DFT results

| compound | symmetry | measured | theory | result |
|---|---|---|---|---|
| YNiAl | P-62m | - | DFT (r2SCAN) | density 5.35 g/cm3; energy relative to competing phases 8 meV/atom; atomization energy per atom 4.71 eV/atom; DOS(EF) 0.78 per eV per atom |
| Ti4GaC3 MAX phase | - | - | DFT (r2SCAN) | density 5.18 g/cm3; energy relative to competing phases -3 meV/atom; atomization energy per atom 6.49 eV/atom; DOS(EF) 0.22 per eV per atom |
| 2H-zinc sulfide | - | density = 4.09 g/cm³ (wurtzite 2H, X-ray density); ZnS (phase not stated): cohesive energy = 3.16 eV per atom | DFT (r2SCAN) | density 4.13 g/cm3; energy relative to competing phases -597 meV/atom; atomization energy per atom 3.19 eV/atom |
| Na2FeAlO4 | P21 | - | r²SCAN+U | density 3.09 g/cm3; energy relative to competing phases 15 meV/atom |
| Ca3CdZr2Ti2O12 | P42 | - | DFT (r2SCAN) | density 4.85 g/cm3; atomization energy per atom 6.38 eV/atom |
| Mo3N2 | R-3c | - | rev-vdW-DF2 | density 9.25 g/cm3; energy relative to competing phases 76 meV/atom; DOS(EF) 0.62 per eV per atom |
| Ta2Ga | I4/mmm | - | DFT (r2SCAN) | density 14.06 g/cm3; atomization energy per atom 6.41 eV/atom; DOS(EF) 0.674 per eV per atom |
| lanthanum sulfide bromide | Pnma | LaSBr (CeSI type, orthorhombic, Pbca): density = 4.72 g/cm³ (X-ray density) | r²SCAN+rVV10 | density 5.31 g/cm3; energy relative to competing phases -7 meV/atom; atomization energy per atom 5.38 eV/atom |
| MgNb2N2 | P-3m1 | - | vdW-DF-cx | density 6.55 g/cm3; energy relative to competing phases 252 meV/atom; DOS(EF) 0.67 per eV per atom |
| PbHf2O6 | P42/mnm | - | DFT (r2SCAN) | density 9.32 g/cm3; energy relative to competing phases 52 meV/atom; atomization energy per atom 6.42 eV/atom |
| Pt10In3Sn3 | R3m | - | DFT (r2SCAN) | density 14.26 g/cm3; energy relative to competing phases 129 meV/atom; atomization energy per atom 5.02 eV/atom; DOS(EF) 0.61 per eV per atom |
| V4Ga2C | Fd-3m | - | DFT (r2SCAN) | density 6.86 g/cm3; energy relative to competing phases 94 meV/atom; atomization energy per atom 4.92 eV/atom; DOS(EF) 0.30 per eV per atom |
| GeMoO4 | C2/m | - | DFT (PBEsol) | density 6.34 g/cm3; energy relative to competing phases 30 meV/atom; DOS(EF) 0.19 per eV per atom |
| ordered TiGe0.25Si0.75 | P21/m | - | DFT (r2SCAN) | density 4.81 g/cm3; energy relative to competing phases 14 meV/atom; atomization energy per atom 5.33 eV/atom; DOS(EF) 0.23 per eV per atom |
| barium tetrafluoroborate | P-4n2 | - | DFT (r2SCAN) | density 2.63 g/cm3; energy relative to competing phases 58 meV/atom; atomization energy per atom 5.39 eV/atom |
| ZrGe2N4 | P-3m1 | - | DFT (r2SCAN) | density 5.66 g/cm3; energy relative to competing phases 101 meV/atom; atomization energy per atom 5.27 eV/atom |
| TiV4WB2 | Amm2 | - | DFT (r2SCAN) | density 7.94 g/cm3; energy relative to competing phases 94 meV/atom; atomization energy per atom 5.90 eV/atom; DOS(EF) 0.89 per eV per atom |
| barium orthotitanate | P6222 | Ba2TiO4 (P21/c): density = 5.3 g/cm³ (pycnometric) | DFT (r2SCAN) | density 4.64 g/cm3; energy relative to competing phases 106 meV/atom; atomization energy per atom 6.05 eV/atom |
| CaZnHf2O6 | R-3 | - | DFT (r2SCAN) | density 7.43 g/cm3; energy relative to competing phases 91 meV/atom; atomization energy per atom 6.54 eV/atom |
| CaMg2N2 | P-3m1 | - | DFT (r2SCAN) | density 2.96 g/cm3; energy relative to competing phases -48 meV/atom; atomization energy per atom 4.00 eV/atom |
| Sc5Ti3Mo2B14C3 | P3m1 | - | DFT (r2SCAN) | density 4.75 g/cm3; energy relative to competing phases 78 meV/atom; atomization energy per atom 6.57 eV/atom; DOS(EF) 0.27 per eV per atom |